Calculated properties

At the r2SCAN level, Ni<sub>6</sub>Sc<sub>12</sub>Ge (No. 204) shows a volume per atom of 19 Å^3/atom. At the r2SCAN+rVV10 level, NiSnBi (R-3m) shows a volume per atom of 23 Å^3/atom.